rutile TiO2 with 1 Be for Ti and 2 Sb for Ti in 8 formula units, lowest arrangement found, stress-free, space group P1 / PBEsol (remark: not checked against measurements; the rutile cell is partly reconstructed) / minimum Γ-point optical phonon wavenumber (24-atom cell, without LO/TO splitting): 95 cm^-1 / ω_max(Γ) (optical modes, 24-atom cell, no LO-TO splitting): 857 cm^-1
thermal ALD of RuAl on Al-terminated RuAl(100) from Ru(EtCp)2, then Al(CH3CH(CH2)CH3)3, doses: 10 Pa for 2 s then 100 Pa for 10 s, with 5 s purges / a mean-field microkinetic model on RPBE//rev-vdW-DF2 (worse than guessing on published processes) (remark: this model missed its lab check; depends on steps whose barriers are unknown; the model has no sink for the precursor's carbon, so any that stays limits growth; no growth of RuAl; that may be false, as this functional puts deposition too far uphill) / net growth per cycle (GPC) of Al at 100 °C: 0.00 atoms/nm² / net growth per cycle (GPC) of Ru at 100 °C: 0.00 atoms/nm² / net growth per cycle (GPC) of Al at 200 °C: 0.00 atoms/nm² / net growth per cycle (GPC) of Ru at 200 °C: 0.00 atoms/nm² / net growth per cycle (GPC) of Al at 300 °C: 0.00 atoms/nm² / net growth per cycle (GPC) of Ru at 300 °C: 0.00 atoms/nm²
cleavage of the Ge–Te bond by H₃PO₄ in water for the GeH₂(OH)-TeGeH₃ cluster model of GeTe, 3 more waters included explicitly, 1 mol dm⁻³ etchant, proceeds directly with no adduct / PBE0-D3(BJ)/SMD//B3LYP-D4 (remark: this method missed its lab check; the vibrations don't confirm a saddle) / transition-state free energy relative to infinitely separated reactants at 25 °C (Ge–O bond forms as Ge–Te bond breaks): 70.9 kJ/mol
Al (space group Fm3̄m, #225), substitutional Re on the Al site at the (111) intrinsic stacking fault, with respect to the same site in the bulk / RPBE on rescaled r²SCAN geometries (VASP) (remark: not checked against measurements; the reference site may not be converged) / site energy at 1.2 Å from the fault center (hexagonal stacking): 0.081 eV / relative energy of the site with local cubic stacking at a distance of 3.5 Å from the middle of the fault: 0.145 eV / relative energy of the site with local cubic stacking at a distance of 5.8 Å from the middle of the fault: -0.098 eV
a bilayer of GaSe-type In2SSe (S-In-In-Se from the bottom) on InSe in AbbA AbbA stacking, sites lettered from the bottom, anions in capitals, strained to a common lattice / HSE06-D3(BJ) on r²SCAN+rVV10 geometries (remark: not checked against measurements) / electrostatic potential jump from the vacuum below to the vacuum above: 204.2 mV
tetragonal (P42/nmc) HfO2 with Y on 12.5% of the cation sites and compensating vacancies on 3.12% of the O sites, with the dopants filling adjacent cation planes in turn, normal to the polar phase's a axis, Hf₂₈Y₄O₆₂ periodic cell, no epitaxial constraint, relaxed lattice / LDA (remark: the tetragonal cell is distorted, and is tetragonal only on average) / smallest of the three pseudocubic lattice parameters: 5.036 angstrom / intermediate pseudocubic lattice constant: 5.065 angstrom / longest pseudocubic lattice constant: 5.094 angstrom
Pb2ZrTiO6 (space group R3m), Al on Zr's site / DD-RSH-CAM (remark: this method missed its lab check) / transition level ε(2+/−) measured from the VBM: 0.85 eV / transition level ε(2+/−) measured down from the CBM: 3.54 eV
amorphous Ga-Zn oxide (Ga:Zn = 1:2), O atom (bonded to 4 Zn at 1.85 to 2.02 Å), defect-free, quenched sample 1 / HSE06 on r²SCAN geometries (remark: such values missed their lab check; a learned potential made the glass) / electric quadrupole coupling constant C_Q of the O-17 nucleus: 2.15 MHz